First-principles data

compound, symmetry, system, method, remark, result
tantalum digermanide, -, "(0001) thin film, ≈9 Å thick, Ge → Al substitution at the outermost Ge sites", WC, -, work function Φ 4.35 eV
NbZr₃N₄, "Cmmm, no. 65", "neutral N vacancy defect (next to 1 Nb and 5 Zr), 32-atom cell, chemical potentials of the pure elements", SevenNet-l3i5 (machine-learned potential), -, defect formation energy 3.00 eV
chalcopyrite silver gallium diselenide(110), -, d_slab = 8.6 Å, AM05, -, electron affinity 4.24 eV
Heusler Co₂MnSi(110), "Fm-3m, no. 225", d_slab = 7.9 Å, PBEsol, -, γ_surf 2.49 J/m^2
ordered W₀.₇₅Mo₀.₂₅Te₂, "Pm, no. 6", -, LDA, -, density of states within about 0.4 eV of the Fermi energy 0.317 states/eV per atom
tetratantalum hafnium pentacarbide, "C2/m, no. 12", -, PBEsol, -, density of states within about 0.4 eV of the Fermi energy 0.283 states/eV per atom
GeSi3, Amm2, "neutral Si vacancy (next to 1 Ge and 3 Si), under +0.75% of biaxial strain in the (11-20) plane, 32-atom cell", PBEsol, -, mean radial shift ⟨Δr⟩ of the defect's first neighbours (negative if inward) 0.393 angstrom; maximum displacement of a host atom from its unrelaxed position 0.707 angstrom
strontium gallium tantalate, "I4/m, no. 87", "F replacing O (4-fold site), substitution level 1/18", PBEsol, "doubtful: the moment doesn't fit the electron count, so bands are partly filled on this k-mesh", net μ_spin per cell 0.855 μB; maximum site-projected spin moment 0.229 μB